## BaAgGa$_2$Si in #44
r²SCAN results
remark: metallic, and in good metals electrons carry most of the heat
Pugh's ratio B/G: 1.71
longitudinal sound velocity: 4.16 km/s
sound velocity v$_T$ (shear mode): 2.39 km/s
average sound velocity: 2.65 km/s
T$_{Debye}$: 281 K
amorphous limit of the lattice thermal conductivity: 0.63 W m⁻¹ K⁻¹

## Y2AgGa2 in C2/m
r²SCAN results
Ga 4p electron count per atom (filled states): 2.6
Ga 4p-band center vs. E$_F$ (occupied states): -2.02 eV

## Ga$_4$HCl$_6$ in #31
r²SCAN+rVV10 results
minimum Ga–H interatomic distance: 1.54 Å
minimum Ga–Cl interatomic distance: 2.21 Å

## YAg$_3$Al$_2$ in #63
r²SCAN results
average volume per atom: 19.4 Å3/atom

## Na2B2S5 in Pnma
r²SCAN results
formation enthalpy: -0.82 eV atom⁻¹

## Na2CoPdO4 in P2/m
r²SCAN+U results
average electron effective mass: 0.88 m_0

## Pd$_2$ZnIn$_4$ in #166
r²SCAN results
Pd 4d contribution to N(E$_F$) in states per eV per Pd atom: 0.16
Zn 3d contribution to N(E$_F$) in states per eV per Zn atom: 0.008
In 5s contribution to N(E$_F$) in states per eV per In atom: 0.081
In 5p contribution to N(E$_F$) in states per eV per In atom: 0.45

## V(C$_4$O$_4$)F·2H$_2$O in #14
r²SCAN+U+rVV10 shifted to the HSE06 gap results
n(589 nm) at 23° from the a axis: 1.57
refractive index n along [010] at λ = 589 nm: 1.89
refractive index at 589 nm at 37° to the c axis: 2.07

## ScTa$_5$C$_6$ in #12
r²SCAN results
Sc 3d contribution to N(E$_F$) in states per eV per Sc atom: 0.16
Ta 5d contribution to N(E$_F$) in states per eV per Ta atom: 0.38
C 2p contribution to N(E$_F$) in states per eV per C atom: 0.14

## YIrGe in #129
r²SCAN results
minimum Ir–Ge interatomic distance: 2.56 Å
minimum Y–Ge interatomic distance: 2.99 Å

## Gd3AlC in Pm-3m
r²SCAN results
elastic stiffness C11: 157 GPa
elastic stiffness C12: 34.1 GPa
elastic stiffness C44: 55.9 GPa

## Tl$_2$BiScS$_4$ in #10
r²SCAN+rVV10 results
mean Bader charge on thallium atoms: 0.61 e
mean Bader charge on bismuth atoms: 1.37 e
mean Bader charge on scandium atoms: 1.88 e
mean Bader charge on sulfur atoms: -1.12 e

## ordered BiIn$_{0.5}$Ga$_{0.5}$O$_3$ in #14
r²SCAN results
avg. Bader vol. (Bi): 16.9 Å^3
avg. Bader vol. (In): 11.3 Å^3
avg. Bader vol. (Ga): 7.1 Å^3
avg. Bader vol. (O): 12.5 Å^3

## Y$_7$FeCl$_{12}$ in #148
r²SCAN+rVV10 results
average electron effective mass: 10.00 m_0

## Sc4BBr5 in C2/m
r²SCAN results
average volume per atom: 23.6 Å3/atom

## YMg2Si2 in P4/mmm
r²SCAN results
formation enthalpy: -0.43 eV atom⁻¹

## CaZr$_2$TeO$_8$ in #65
r²SCAN results
EFG tensor eigenvalue V$_{zz}$ for Ca: 5.54 ×10²¹ V/m²
(V$_{xx}$ − V$_{yy}$)/V$_{zz}$ at the Ca site: 0.37
modulus of the calcium nuclear quadrupole coupling e²Qq/h: 5.47 MHz
highest pure quadrupole resonance frequency of calcium: 1.15 MHz
EFG tensor eigenvalue V$_{zz}$ for Zr: 7.00 ×10²¹ V/m²
(V$_{xx}$ − V$_{yy}$)/V$_{zz}$ at the Zr site: 0.21

## Ca$_2$H$_3$Br in #164
r²SCAN results
compression modulus: 45 GPa

## HfFeCo$_2$ in #166
r²SCAN results
total magnetic moment per atom: 1.16 μB/atom

## C$_{11}$H$_{12}$OS$_2$ in #2
r²SCAN+rVV10 results
electron effective mass m$_n$* (density of states): 13 m_0
conduction-band effective DOS at 300 K: 1.2e+21 per cm³
energy separation to the next conduction band: 0.10 eV
m$_h$*: 7.3 m_0
hole density-of-states effective mass: 7.1 m_0
effective density of states in the valence band at 300 K: 4.7e+20 per cm³

## CrP$_4$O$_{12}$ in #2
r²SCAN+U results
elastic stiffness C11: 88.6 GPa
elastic stiffness C12: 10.4 GPa
elastic stiffness C13: 16.0 GPa
elastic stiffness C22: 81.3 GPa
elastic stiffness C23: 14.2 GPa
elastic stiffness C33: 76.6 GPa

## Cu$_2$ZnAlSe$_4$ in #121
r²SCAN results
modulus of the zinc nuclear quadrupole coupling e²Qq/h: 1.46 MHz
highest pure quadrupole resonance frequency of zinc: 0.437 MHz
EFG tensor eigenvalue V$_{zz}$ for Al: -0.13 ×10²¹ V/m²
(V$_{xx}$ − V$_{yy}$)/V$_{zz}$ at the Al site: 0.00
modulus of the aluminum nuclear quadrupole coupling e²Qq/h: 0.478 MHz
highest pure quadrupole resonance frequency of aluminum: 0.143 MHz

## MgW$_2$Rh$_9$ in #123
r²SCAN results
real part of the dielectric function at 633 nm: 2.2
Im(ε) at 633 nm: 42

## MoBrCl3 in P-1
r²SCAN+U+rVV10 results
minimum Mo–Cl interatomic distance: 2.31 Å
minimum Mo–Br interatomic distance: 2.59 Å

## ScMg3In in R3m
r²SCAN results
modulus of the indium nuclear quadrupole coupling e²Qq/h: 188 MHz
highest pure quadrupole resonance frequency of indium: 31.3 MHz

## rock-salt PuAs
r²SCAN+rVV10 results
reflectance at 450 nm: 35 %
reflectance at 550 nm: 36 %
reflectance at 633 nm: 34 %
reflectance at 650 nm: 33 %

## La$_2$Pt$_3$Si in #25
r²SCAN results
average volume per atom: 22.4 Å3/atom

## Ag$_3$MnO$_4$ in #15
r²SCAN+U results
average volume per atom: 14.3 Å3/atom

## CaAu$_{12}$In$_6$ in #148
r²SCAN results
avg. Bader vol. (Ca): 13.3 Å^3
avg. Bader vol. (Au): 22.6 Å^3
avg. Bader vol. (In): 17.4 Å^3

## Ca$_5$Ge$_2$As$_6$ in #55
r²SCAN results
average volume per atom: 24.3 Å3/atom

## Y$_4$Pd$_3$Al$_{16}$ in #123
r²SCAN results
imaginary part of the interband dielectric function at 0.5 eV: 34
imaginary part of the interband dielectric function at 0.75 eV: 34
imaginary part of the interband dielectric function at 1 eV: 35
imaginary part of the interband dielectric function at 1.25 eV: 29
imaginary part of the interband dielectric function at 1.5 eV: 28
imaginary part of the interband dielectric function at 2 eV: 27

## Tl2PaBr4Cl2 in C2/m
r²SCAN+rVV10 shifted to the HSE06 gap results
long-wavelength index of refraction: 1.94
clamped-ion dielectric permittivity ε(∞): 3.77
n(589 nm): 1.99
long-wavelength birefringence: 0.038
optical birefringence at 589 nm: 0.041
ν$_d$: 28